(110) rutile TiO2 surface (P42/mnm, no. 136), 9.9 Å film / RPBE / electron affinity χ: 5.7 eV; vs measured: TiO2 (rutile, P42/mnm): electron affinity 3.9 eV (approximate)
ordered Ta0.5Nb0.5C, (10-10)-oriented slab, about 8 Å thick, with P for the outermost C / PBE / workfunction: 4.9 eV
ordered Sc0.6In0.4N (Immm, no. 71) / PET-OMAD-S (machine-learned potential) / mean atomic volume: 12 Å³ per atom
GaAl5Sb6 (P3m1), neutral Li interstitial, 36-atom cell, from the pure elements / PBE / defect formation enthalpy ΔHf: 0.2 eV
HfSnS4 (C2/m, no. 12) / PBE+D3(BJ) / lattice parameter a: 13.12 Å / b: 3.624 Å / unit-cell parameter c: 6.358 Å / β (conventional cell): 117.8 deg
sudburyite (PdSb) (P63/mmc, no. 194), (10-10)-oriented surface, 10.6 Å film / PBE / workfunction: 4.5 eV
TaWS3Se (P3m1, no. 156), Nb_Ta center, 11.1% Nb / PBE+D3(BJ) / lattice parameter a: 3.256 Å / unit-cell parameter c: 12.24 Å
KI (Fm-3m), neutral K vacancy, 32-atom cell / LDA / calculated largest energy gap near the Fermi level: 3.899 eV / calculated E_LUMO − E_HOMO: 0.000 eV; vs measured: undoped KI (Fm-3m): band gap 6.17 eV
HfZrSe3Te (P3m1), Sb substituting for Te, 1 in 4 / rev-vdW-DF2 / ΔE_sub: 1.3 eV
zinc-blende GeC (F-43m, no. 216), Li_i^0 center, 32-atom cell / HSE06 (remark: doubtful) / net magnetic moment of the simulation cell (spin only): 0.250 μ_B / maximum atom-resolved spin moment: 0.007 μ_B
Heusler LuCu2In (Fm-3m), (110) surface, 9.3 Å film / PET-OMat-S (machine-learned potential) / surface energy: 1.2 J m⁻²
ZnSiN2 (P3m1), (11-20) surface, 4.6 Å film / PBE / IP: 5.6 eV
(10-10) wurtzite AlAs surface, 14.0 Å film / SevenNet-l3i5 (machine-learned potential) / surface energy: 0.6 J m⁻²
(100) ordered Sr2Mg0.5Zn0.5N2 surface (Cmmm, no. 65), 5.4 Å film / LDA / IP: 2.6 eV
Mg3Cd5Se2Te6 (R3m), neutral Mg-on-Cd antisite (site 2 of 5), 48-atom cell, from the pure elements / r2SCAN+D3(BJ) (remark: doubtful: it includes the strain energy of another functional's geometry) / defect formation enthalpy ΔHf: -1.1 eV
InAlO3 (C2/m), (001) surface, 11.7 Å film / PBE / electron affinity χ: 5.4 eV
3R-WS2, nanosheet, 1 layer / vdW-DF / ΔHf: -0.9 eV atom⁻¹
K6BiSbS8 (Cm, no. 8), Sr_K center (site 1 of 4), 16.7% Sr / HSE06@PBE / calculated largest energy gap near the Fermi level: 1.006 eV / calculated E_LUMO − E_HOMO: 0.698 eV / net magnetic moment of the simulation cell (spin only): 0.991 μ_B / maximum atom-resolved spin moment: 0.132 μ_B
(100) PdNiSi2 surface (Pmn21, no. 31), 5.1 Å film / MACE-MPA-0 (machine-learned potential) / surface energy: 1.5 J m⁻²
ordered GaAs0.25Sb0.75 (Amm2, no. 38), V_As^0 center, 32-atom cell / PBE / average outward displacement of the defect's nearest neighbors: -0.001 Å / maximum host-atom displacement: 0.636 Å
Fe2As (P4/nmm), (001) surface, 17.3 Å film / r2SCAN (remark: doubtful: it includes the strain energy of another functional's geometry) / surface energy: 0.5 J m⁻²
(100) Ti5NbN6 surface (C2/m, no. 12), 9.0 Å film / r2SCAN / workfunction: 3.1 eV
Ir / PBE / DOS within ~0.2 eV of EF: 0.975 states/eV per atom / mean Fermi velocity ⟨vF⟩: 7.502 10⁵ m/s
YScInN3 (P3m1), (11-20) surface, 6.7 Å film / PBE / mean nearest-neighbour (NN) spacing: 2.151 Å / extent of the slab's atomic coordinates along the surface normal: 5.147 Å / min. internuclear distance: 2.058 Å